MoAl12 (Im-3, No. 204), vanadium incorporated on the Mo sublattice, on 1 of 4 sublattice sites
functional: DFT-r2SCAN
remark: doubtful
substitution energy E_sub: 0.55 eV

PtNi5Ga2 (I4/mmm, No. 139), Cu incorporated on the Pt sublattice (Cu_Pt), on 1 of 4 sublattice sites
functional: DFT-r2SCAN
substitution energy E_sub: 0.57 eV